DFT results

| compound | symmetry | system | theory | remark | distance from the Ru atom to its nearest neighbour, O (charge +6) [Å] | displacement of the Ru atom from the lattice site (charge +6) [Å] |
|---|---|---|---|---|---|---|
| tetragonal BaO3Ti | P4mm | Ru_Ba defect | r²SCAN | the perfect host is probably unstable at 0 K; this charge state isn't settled | 1.62 | 1.07 |